Within HSE06, NiGe(BO3)2 in R-3 is found to have an enthalpy of formation of -2.07 eV per atom. Fe5GeB2 in I4/mcm was studied in r2SCAN, where its modulus of elasticity in shear equals 114 GPa and its E equals 286 GPa.